First-principles data

[MACE-MPA-0 (machine-learned potential)] Lu₂ScNbO₇ (Cm, No. 8): bulk modulus = 110 GPa
[r2SCAN+SOC] Mg₄TaAg₅ (P4/mmm, No. 123): density of states within about 0.2 eV of the Fermi level = 0.393 states/eV per atom
[MACE-MPA-0 (machine-learned potential)] IrCoSi (P4/nmm, No. 129) (remark: without LO-TO splitting): top optical phonon = 368 cm⁻¹
[MACE-MPA-0+D3(BJ) (machine-learned potential)] Al₂Se₃S₂ (Cm, No. 8) (remark: without LO-TO splitting): top optical phonon = 447 cm⁻¹
[mBEEF] SnHgSeTe (I4̄m2, No. 119) (remark: doubtful: it includes the strain energy of another functional's geometry): energy of formation = -0.14 eV per atom
[LDA] C8H2F4O4 (C2/m), at 4.5 GPa: hole mass (harmonic mean over directions) = 4.061 m_e
[PBE0] Hf₃ZrPd₄Ge₄ (Pm, No. 6), ε_biax = +0.5% in the (001) plane: volume = 16.9 Å³ per atom
[SevenNet-0 (machine-learned potential)] MgCrFe₂B₄ (Pmmm, No. 47): bulk modulus = 329 GPa
[HSEsol] TiRh (P4/mmm): calculated band gap = 0.00 eV [experimental value: TiRh (phase not stated): band gap = 0 eV (a metal, no gap)]
[PBEsol+D3(BJ)] tetragonal BiOBr, ε_biax = -3% in the (001) plane: calculated smallest direct gap = 2.895 eV [experimental value: unstrained BiOBr (P4/nmm): smallest direct gap = 3.0 eV (293 K, optical absorption)]
[r2SCAN+SOC] CaLaIn₄ (F4̄3m, No. 216): density of states within about 0.2 eV of the Fermi level = 0.645 states/eV per atom
[PET-OMat-S (machine-learned potential)] Pd₅CuCd₄ (P4/mmm, No. 123): elastic constant C44 = 66.26 GPa, Poisson's ratio (Hill average) = 0.345, longitudinal speed of sound in a polycrystal = 4.050 km/s, transverse speed of sound in a polycrystal = 1.971 km/s, elastic Debye temperature = 257.7 K
[HSEsol] KHSO₃ (P1̄, No. 2), using the KHSeO₃ cell parameters: calculated smallest direct gap = 6.425 eV
[AM05] MgGeS₃ (Pnma, No. 62): mean electron mass = 0.45 electron masses
[r²SCAN] Na₂ScMnO₄ (P2/m, No. 10): energy of formation = -2.59 eV per atom
[HSE06+D3] CdClI (P-1), Cm order with 58% unlike pairs: calculated band gap = 3.45 eV